First-principles data

Q: What does PET-OMat-S (machine-learned potential) give for Hf4NbN5 in Immm, No. 71?
A: The formation enthalpy is -1.65 eV per atom.

Q: What does r²SCAN give for In3PAs2 in P3m1, No. 156?
A: The formation enthalpy is -0.38 eV per atom.

Task: estimate the r²SCAN+D3(BJ) result for Ga2TeSe in R3m, No. 160 (remark: doubtful: it includes the strain energy of another functional's geometry).
Answer: formation enthalpy -0.51 eV per atom

Task: estimate the r²SCAN result for IrPd3Si4 in Pm (remark: doubtful: it includes the strain energy of another functional's geometry).
Answer: formation enthalpy -0.59 eV per atom

Q: What does GGA-PBEsol give for Na2CuNbO4 in P-6m2, No. 187?
A: The formation enthalpy is -1.65 eV per atom.

Task: estimate the r²SCAN result for CrMnV2O7 in C2, No. 5 (remark: doubtful: it includes the strain energy of another functional's geometry).
Answer: formation enthalpy -2.48 eV per atom

Q: What does r²SCAN give for NbTaN2 in P-3m1?
A: The formation enthalpy is -1.11 eV per atom.

Task: estimate the GGA-PBEsol result for Ta3WC4 in C2/c, No. 15 (remark: doubtful: it includes the strain energy of another functional's geometry).
Answer: formation enthalpy -0.45 eV per atom

Task: estimate the GGA-PBE result for GeSb2S2Te2 in I-4m2.
Answer: formation enthalpy 0.00 eV per atom

Q: What does revPBE give for WAs in I41md, No. 109 (remark: doubtful: it includes the strain energy of another functional's geometry)?
A: The formation enthalpy is 0.24 eV per atom.

Task: estimate the PBE+U result for Li2Ti2CrO7 in P21/m.
Answer: formation enthalpy -2.83 eV per atom

Task: estimate the r²SCAN+rVV10 result for Re2SSeTe2 in P3m1, No. 156 (remark: doubtful: it includes the strain energy of another functional's geometry).
Answer: formation enthalpy 0.00 eV per atom

Q: What does MACE-MPA-0 (machine-learned potential) give for Sn3Ge4Si3 in Cm, No. 8?
A: The formation enthalpy is 0.08 eV per atom.

Q: What does revPBE give for TaPtS2Se2 in P-3m1, No. 164 (remark: doubtful: it includes the strain energy of another functional's geometry)?
A: The formation enthalpy is -0.46 eV per atom.

Q: What does MS2 give for Na2CsScF6 in I4/m, No. 87 (remark: doubtful: it includes the strain energy of another functional's geometry)?
A: The formation enthalpy is -3.03 eV per atom.

When Nb2O5 (phase not stated) is measured, the formation enthalpy is -1896.5 kJ/mol.
Task: estimate the MACE-MPA-0 (machine-learned potential) result for B-Nb2O5 (remark: doubtful: it includes the strain energy of another functional's geometry).
Answer: formation enthalpy -2.70 eV per atom